Calculated properties

formula & space group & functional & refractive index (RI) & birefringence \\
\hline
YBiV2O8 & I-4 & r2SCAN, of the electrons alone, at long wavelengths & 2.355 & 0.153 \\